IrPd7 (space group Fm-3m, cubic) / HSE06 / formation energy 0.04 eV/atom
CoIrNiAl (space group Pmmm) / MS-B86bl / formation energy -0.40 eV/atom
Hf3NiP (space group Cmcm, orthorhombic) / WC (remark: doubtful: it includes the strain energy of another functional's geometry) / formation energy -0.70 eV/atom
Ca2Y3LuO8 (space group Cm, monoclinic) / MACE-MPA-0 (machine-learned potential) / formation energy -3.49 eV/atom
Ba3HfZr2Sb6 (space group C2/m, monoclinic) / r2SCAN / formation energy -0.99 eV/atom
TaRh3 (space group P63/mmc, hexagonal) / HSE06 / formation energy -0.76 eV/atom
InGa5BSb7 (space group R3m) / PBEsol / formation energy 0.05 eV/atom
PdNiGe (space group P4/nmm, tetragonal) / vdW-DF2 / formation energy -0.27 eV/atom
Sr3AsClBr2 (space group P4/mmm) / r2SCAN / formation energy -2.24 eV/atom
MgCd7SeTe7 (space group Pmm2, orthorhombic) / PBEsol / formation energy -0.46 eV/atom
LaCuSe2 (space group P63/mmc, hexagonal) / SevenNet-0 (machine-learned potential) / formation energy -1.14 eV/atom
Cs3PSeS2 (space group Cm), Cm order with 33% unlike pairs / vdW-DF3-opt1 (remark: doubtful: it includes the strain energy of another functional's geometry) / formation energy -1.06 eV/atom
YZn3Al2 (space group Cmmm, orthorhombic) / PBEsol / formation energy -0.28 eV/atom
Ga2Al2NAs3 (space group P-4m2, tetragonal) / TM / formation energy -0.22 eV/atom
CaMg2MnSe4 (space group Fmmm, orthorhombic) / HSE06 / formation energy -1.47 eV/atom
Sc4Au4Te7Se (space group R3m, rhombohedral) / r2SCAN (remark: doubtful: it includes the strain energy of another functional's geometry) / formation energy -0.73 eV/atom